DFT results

## TiHfSeSTe2, two-dimensional (2D) nanosheet
PBEsol results
work function: 5.0 eV

## SnSTe, sheet, on the lattice of MoSTe
LDA results
remark: doubtful
work function: 5.8 eV

## C, sheet
rSCAN results
work function: 4.3 eV

## MoVS4, sheet, +2% uniaxial strain in its plane, at right angles to a shortest lattice vector
optB86b-vdW results
work function: 6.1 eV

## SnVSe3S, two-dimensional (2D) nanosheet
RPBE results
remark: doubtful
work function: 5.3 eV

## copper monotelluride, two-dimensional (2D) nanosheet, +1.5% biaxial strain in its plane
PBE+D3 results
work function: 4.5 eV

## ZrMoSe4, two-dimensional (2D) nanosheet
PBE results
work function: 5.6 eV

## HfMoS4, sheet
PBEsol results
work function: 6.2 eV